Calculated properties

crystal	symmetry	system	method	calculated electronic band gap [eV]
Ba₂HfO₄	I4/mmm	-3% [001] uniaxial strain, lateral dimensions fixed	HSE06@PBE	5.00